DFT results

single Ti atom adsorbed on the pristine β-Si<sub>3</sub>N<sub>4</sub>(0001) surface, including reactions with the surface by r2SCAN+rVV10 (remark: this method missed its lab check; it reacts with the surface, and a lower structure may well be missing; the surface is metastable, as it has a lower form) => binding energy against the free atom (positive if bound) 6.37 eV
HfO<sub>2</sub> in the antipolar Pbca structure, dual-substituted on the cation sublattice with 3.12% Gd and 3.12% Ta, stress-free, Hf<sub>30</sub>GdTaO<sub>64</sub> SQS supercell, one configuration by r2SCAN+rVV10 => mean Bader charge of Gd 2.21 e, mean Bader charge of Hf 2.73 e, mean Bader charge of Ta 3.04 e, mean Bader charge of O -1.36 e
H-covered Si(001)-2×1, strained by +1.5% in its plane, neutral C atom on Si's site, surface supercell of 2.44 nm² by r2SCAN+rVV10 (remark: this method missed its lab check) => segregation energy from the ninth atomic layer to the top atomic layer (negative if favourable) -1.02 eV, segregation energy from the ninth atomic layer to the second atomic layer (negative if favourable) -0.45 eV, segregation energy from the ninth atomic layer to the third atomic layer (between the dimer rows) (negative if favourable) 0.50 eV, segregation energy from the ninth atomic layer to the third atomic layer (under a dimer row) (negative if favourable) -0.62 eV, segregation energy from the ninth atomic layer to the fourth atomic layer (between the dimer rows) (negative if favourable) 0.30 eV, segregation energy from the ninth atomic layer to the fourth atomic layer (under a dimer row) (negative if favourable) -0.45 eV
Ti<sub>2</sub>N [#136], H bound to the N vacancy by r2SCAN+rVV10 on rescaled r2SCAN geometries (remark: not checked against measurements) => log10 of the vacancies per host atom needed to trap half of the H (100 °C) -5.7, log10 of the vacancies per host atom needed to trap half of the H (400 °C) -3.3, log10 of the vacancies per host atom needed to trap half of the H (800 °C) -2.2
gaseous Ir(OH)2⁺, singlet, cation of: dihydroxoiridium by ωB97X-D3(BJ) => Ir-O distance (center to ligand) 1.714 Å, O-Ir-O angle 180 degrees
amorphous multicomponent oxide with In, Ga and Zn cations in a mole ratio of 2:1:3, O atom (bonded to 2 In and 2 Zn at 1.96 to 2.18 Å), pristine structure from quench run 2 by LAK on r2SCAN geometries (remark: such values missed their lab check; a learned potential made the glass) => quadrupole coupling C_Q of ¹⁷O -2.99 MHz
Si<sub>0.5</sub>Ge<sub>0.5</sub>(100)-2×1 with one Cl saturating the dangling bond of each dimer atom, etch step (*GeCl)(*Si)2SiCl + HCl(g) → (*Si)2SiCl2 + *GeHCl (HCl breaking the Si-Ge dimer bond), reactant geometry at Si: r(Si–Cl) = 2.05, r(Si–Si) = 2.34 and 2.36, r(Si–Ge) = 2.47 Å, scissile bond 2.47 Å, A<sub>cell</sub> = 1.22 nm² by r2SCAN+rVV10 (remark: one random arrangement of the alloy) => zero-point correction to the activation barrier (from the adsorbed state) -0.07 eV, zero-point correction to the transition-state energy (relative to the separated reactants) -0.04 eV, zero-point correction to the adsorption energy before reaction 0.03 eV, zero-point correction to the reaction energy (from the separated reactants to the product) 0.06 eV
C<sub>2</sub>H<sub>4</sub> adsorbate on Cu(111) by rev-vdW-DF2 => shortest bond from adsorbate C to surface Cu 2.24 Å, C-H bond length within the adsorbate 1.09 Å, C-C bond length within the adsorbate 1.38 Å
gaseous PH2Cl, name: chlorophosphine by binary-encounter-Bethe (BEB) theory on Hartree-Fock orbitals with an ωB97M-V threshold (remark: not checked against measurements) => total electron-impact ionization cross section at 12 eV 0.295 Å², total electron-impact ionization cross section at 15 eV 1.14 Å², total electron-impact ionization cross section at 20 eV 3.03 Å², total electron-impact ionization cross section at 30 eV 5.45 Å², total electron-impact ionization cross section at 50 eV 7.21 Å², total electron-impact ionization cross section at 70 eV 7.40 Å²
OSG network (SiCOH) of composition Si<sub>27</sub>C<sub>18</sub>O<sub>45</sub>H<sub>54</sub> with 1.5 silicon atoms per CH3 group, reaction Si-CH3 + HF → Si-F + CH4 of one molecule with one Si-CH3 bond, one bond selected for low E<sub>product</sub>, r = 1.84 Å, θ(Si–C–X) = 107°/112°/113°, nearest neighbors of attacked Si: 3 O and 1 C, of leaving C: 3 H and 1 Si by PBE0-D3(BJ) on r2SCAN+rVV10 geometries (remark: the same calculation in r2SCAN+rVV10 missed its lab check on reaction energies; the glass is a bond-switching model) => reaction energy (from the free gas and the empty glass, with the by-product removed to the gas, negative if favourable) -1.57 eV
gas-phase reaction GeMe2(OMe)2 → GeMe(OMe)2 + Me by a collision-limit estimate on r2SCAN-D4//PBE0-D3(BJ) (remark: not checked against measurements) => log10 of an upper bound on the high-pressure rate constant in s⁻¹ (200 °C) -15.1, log10 of an upper bound on the high-pressure rate constant in s⁻¹ (300 °C) -9.1, log10 of an upper bound on the high-pressure rate constant in s⁻¹ (400 °C) -5.0
silicon (100) surface in the 2×1 reconstruction with one fluorine atom at each end of every dimer, etch step Cl2(g) → Cl (on a further Si) + Cl (on a further Si), with the surface's Si-Si parted (the first reaction of Cl2 near the Si-Si back bond of (*Si)SiF3; once the site has reacted with 2 F2), in-plane cell area of 1.18 nm² by transition-state theory on HSE06-D3(BJ)//r2SCAN+rVV10 with a ωB97M-V cluster correction (remark: r2SCAN+rVV10 missed its lab check on barriers; a lower path may exist; another bond may react more easily) => log10 of the rate of crossing the barrier in s⁻¹ (from the gas at 1 Torr, per free site, 25 °C) -8.4, log10 of the rate of crossing the barrier in s⁻¹ (from the gas at 1 Torr, per free site, 250 °C) -3.8, log10 of the rate of crossing the barrier in s⁻¹ (from the gas at 1 Torr, per free site, 600 °C) -1.2, log10 of the rate constant of crossing the barrier in s⁻¹ (from the adsorbed state, 25 °C) -2.0, log10 of the rate constant of crossing the barrier in s⁻¹ (from the adsorbed state, 250 °C) 3.9
an In dangling bond (backed by two As and one O) with Si in place of the In near the interface of HfO2 on In-terminated InAs(001), 0.2 Å into the InAs from interface 1, the upper cation-terminated (001) face of InAs against HfO2 by HSE06 (remark: one site in one model) => net spin moment (charge state 0) 0.00 μB, length of the Si atom's shortest bond, to O (charge state 0) 1.752 Å, intrinsic atomic orbital (IAO) charge of the Si atom (charge state 0) 0.69 e
the first intermediate in the aqueous cleavage of the Si-N bond of Si(NHSiH3)2F-NHSiH3 (a cluster model of silicon nitride) by water (helped by H2PO4⁻), 3 further explicit waters, etchant at 1 mol/L, associative path; at this point: adduct by ωB97M-V/SMD//B3LYP-D4 => Si-N Wiberg bond order (bond to the leaving group) 0.73, intrinsic atomic orbital charge on the central Si 1.76 e, intrinsic atomic orbital charge on the leaving N -1.15 e, Si-O Wiberg bond order (new bond) 0.41
gas-phase reaction GeCl3(NEt2) → GeHCl3 + EtN=CHMe by ωB97M-V//PBE0-D3(BJ) (remark: not checked against measurements) => reaction enthalpy at 298 K 96.5 kJ/mol, Gibbs energy of reaction at 298 K and 1 bar 44 kJ/mol, Gibbs energy of reaction at 500 K and 1 bar 5 kJ/mol, Gibbs energy of reaction at 700 K and 1 bar -34 kJ/mol
elementary step RuO<sub>2</sub>* → RuO* + O* on N-covered Ru(0001) with 5.9 preadsorbed N atoms per nm², A = 1.02 nm² by rev-vdW-DF2 (remark: this method missed its lab check on clean surfaces' barriers) => activation barrier from the adsorbed reactant 0.42 eV, reverse activation barrier from the separately adsorbed products 0.89 eV, energy of the transition state less that on the clean surface, both relative to the gas 1.20 eV
alpha-Al2O3 [R-3c], Zr on Al's site, in its lowest form at each charge by DD-r2SCAN (remark: the supercell may bias an open shell's anisotropy; not checked against measurements) => slope of the formation energy with tensile biaxial strain in the (001) plane (charge 0) -382 meV/%, slope of the formation energy with tensile strain under uniaxial stress along [100] (charge 0, minimum over orientations) -143 meV/%, slope of the formation energy with tensile strain under uniaxial stress along [100] (charge 0, maximum over orientations) -126 meV/%
C substituting for Si at the (131) twin boundary in C54 TiSi2, 1.37 solute atoms per nm², with a the shortest axis and c the longest by r2SCAN (remark: not checked against measurements) => segregation energy from the same sort of site in bulk TiSi2 (negative if bound) (most stable site) -1.52 eV
a-Ga-Zn-O (cation ratio Ga:Zn = 1:1), O atom (bonded to 2 Ga and 1 Zn at 1.80 to 1.93 Å), pristine structure from quench run 1 by r2SCAN with semicore states (remark: such values missed their lab check; a learned potential made the glass) => quadrupole coupling C_Q of ¹⁷O 5.48 MHz
tetragonal P42/nmc HfO<sub>2</sub> with Sc substituting 6.25% of the cation sites and charge-compensating vacancies on 1.56% of the O sites, in-plane lattice fixed to the polar phase's (001) plane at 0% biaxial strain, most stable orientation of this phase, one Hf<sub>30</sub>Sc<sub>2</sub>O<sub>63</sub> special quasirandom structure by r2SCAN+rVV10 (remark: the tetragonal cell is distorted, and is tetragonal only on average) => density 10.072 g/cm³, effective polar phonon frequency 256 cm-1
gas-phase ion-pair formation e⁻ + TeMeBr → TeMe⁺ + Br⁻ + e⁻ by r2SCAN-D4//ωB97X-D3(BJ) (remark: not checked against measurements) => thermochemical threshold energy at 0 K 7.18 eV
the reaction Rh(cod)(Cp)* → Rh(cyclo[CCHCHCHCH])(cod)* + H* on Rh(111) precovered with 5.1 O per nm², 1.57 nm² cell, cod: 1,5-cyclooctadiene by RPBE//rev-vdW-DF2 (remark: the barrier may be too high, as the path starts above the reactants' lowest state; any barrier to entering the layer is left out) => energy of the transition state relative to the gas-phase reactant 1.08 eV
the aqueous cleavage of the Si-C bond of Si(OH)3-CH2OH (a cluster model of a low-k film, as made or after a plasma) by HF, 3 further explicit waters, etchant at 1 mol/L, associative path by DLPNO-CCSD(T)/CBS//B3LYP-D4 plus ωB97M-V/SMD solvation (remark: this method missed its lab check; the change with temperature is unreliable) => log10 of the Eyring rate per bond in s⁻¹ (80 °C, 1 mol/L of etchant) -12.9
bare MgO(100), reaction Mg* + WF6(g) → [1 W in Mg's place, with 4 F adsorbed]* + MgF2(g) at a top Mg atom (originally bonded to 5 O), 1.41 nm² cell by RPBE//r2SCAN+rVV10 (remark: not checked against measurements; the new atom lies far from the old one's site) => reaction energy of the conversion -1.05 eV